OH-terminated α-cristobalite SiO2(101) with 4.9 single Si-OH groups per nm², band of the O-H stretch of weakly hydrogen-bonded OH bonded to Si (the lower in wavenumber of 2 such; 3 modes per cell) at the reacting site before the step O-SiMe3* + AlCl3 → O-AlCl2* + SiMe3Cl (earlier: SiMe3(NMe2) binds at O-H and loses NMe2 as HNMe2), computational cell 1.6 nm² in area by PBEsol => mean bond distance of the stretching bonds 0.984 angstrom